With PET-OMat-S+D3(BJ) (machine-learned potential), we obtain for CaY2Te2Se2 [P2/m] an E_f of -1.71 eV per atom.
With PET-OMAD-S (machine-learned potential), we obtain for Be9MgGa2 [P-62m] an E_f of 0.32 eV per atom.